Calculated properties

CrB-type YGe, applied [010]–[100] shear of +2.4% / DFT (PBEsol) / near-Fermi-level density of states (DOS, window half-width ≈ 0.2 eV): 0.494 states/eV per atom / mean carrier speed at the Fermi energy: 4.612 10⁵ m/s / energy difference ΔE with respect to the unstrained lattice: 2.149 meV/atom / shear stress: 1.296 GPa
rhombohedral Pd5Sn (#155) / vdW-DF3-opt2 / near-Fermi-level density of states (DOS, window half-width ≈ 0.2 eV): 0.648 states/eV per atom
cubic NbW2Mo (#225) / r2SCAN meta-GGA / near-Fermi-level density of states (DOS, window half-width ≈ 0.2 eV): 0.418 states/eV per atom / mean carrier speed at the Fermi energy: 8.174 10⁵ m/s / Drude ħω_p (rms average over x, y and z): 7.474 eV / (ρλ)_avg over directions: 8.120 10⁻¹⁶ Ω m²
rhombohedral Ga3Al2AsSb4 (#160), uniaxial strain ε = -2.4% along [0001] / SCAN / near-Fermi-level density of states (DOS, window half-width ≈ 0.2 eV): 0.045 states/eV per atom
rhombohedral V2CAl (#166), in the unit cell of V2CSn / DFT-LDA / near-Fermi-level density of states (DOS, window half-width ≈ 0.2 eV): 0.937 states/eV per atom / mean carrier speed at the Fermi energy: 2.519 10⁵ m/s
MoCu3 (P63/mmc) / r²SCAN+rVV10 / near-Fermi-level density of states (DOS, window half-width ≈ 0.2 eV): 0.722 states/eV per atom
tetragonal BaSr2SnN (#123) / LAK / near-Fermi-level density of states (DOS, window half-width ≈ 0.2 eV): 1.028 states/eV per atom
rhombohedral Ca3La2 (#166) / DFT (PBEsol) / near-Fermi-level density of states (DOS, window half-width ≈ 0.2 eV): 1.404 states/eV per atom / VRH shear modulus G: 10.18 GPa / isotropic Young's modulus in the Voigt–Reuss–Hill (VRH) scheme: 26.40 GPa / elastic constant C11: 40.60 GPa / elastic constant C12: 18.16 GPa / elastic constant C13: 7.76 GPa
hexagonal TiSTe (#187), at 4.5 gigapascals / r²SCAN+D3(BJ) / near-Fermi-level density of states (DOS, window half-width ≈ 0.2 eV): 0.685 states/eV per atom / spin polarization P close to the Fermi level: 28.19 % / highest spin magnetic moment among all atomic sites: 0.152 μB
rhombohedral In3Ga2AsSb4 (#160) / TPSS / near-Fermi-level density of states (DOS, window half-width ≈ 0.2 eV): 0.036 states/eV per atom
orthorhombic BaAgSnSb (#63) / rMS-RPBEl / near-Fermi-level density of states (DOS, window half-width ≈ 0.2 eV): 0.353 states/eV per atom
Ni3In2Ge (P6/mmm), -1.6% biaxial strain in the (11-20) plane / HSE06 hybrid DFT / near-Fermi-level density of states (DOS, window half-width ≈ 0.2 eV): 0.379 states/eV per atom / energy difference ΔE with respect to the unstrained lattice: 3.713 meV/atom / mean in-plane stress σ∥ (positive = tensile): -2.442 GPa
cubic Cu3PSe4 (#215) / optB86b-vdW / near-Fermi-level density of states (DOS, window half-width ≈ 0.2 eV): 0.363 states/eV per atom
La2Rh (R-3m), -2.4% biaxial strain in the (0001) plane, other dimensions held / DFT (PBEsol) (remark: doubtful: it relaxed to a cell whose proportions differ from the given one's by over 8%) / near-Fermi-level density of states (DOS, window half-width ≈ 0.2 eV): 0.978 states/eV per atom / mean carrier speed at the Fermi energy: 4.045 10⁵ m/s / energy difference ΔE with respect to the unstrained lattice: 10.86 meV/atom / mean in-plane stress σ∥ (positive = tensile): -2.646 GPa
tetragonal YAu2Si2 (#139) / DFT-LDA / near-Fermi-level density of states (DOS, window half-width ≈ 0.2 eV): 0.238 states/eV per atom
orthorhombic Au2Cu (#71), in the unit cell of Au2Ag / r2SCAN meta-GGA / near-Fermi-level density of states (DOS, window half-width ≈ 0.2 eV): 0.289 states/eV per atom / mean carrier speed at the Fermi energy: 11.03 10⁵ m/s